DFT results

Mg₃ZnS₄ in I4̄2m | r²SCAN | total magnetic moment per atom: 0.00 μB/atom
Mg₄ZnO₅ in C2/m | BSE on r2SCAN | O K-edge XLD: 1.22 Mb | energy of the first O K-edge peak below the conduction band minimum (BSE): -3.3 eV